Calculated properties

## stannite CuZn2InS4 (I-42m)
a thermal average over PBEsol's bands (fitted to HSE06's) results
electrons' conductivity mass on HSE06's bands: 0.202 mₑ